Computed values

cubic copper in Fm3̄m, Ni_Cu–F_Cu defect pair, supercell of 108 sites, pair distance 2.07 Å, ideal sites 2.53 Å apart, 4 shared host neighbours / DFT (r2SCAN) / magnetic moment on the Ni atom 0.36 μB / magnetic moment on the F atom 0.02 μB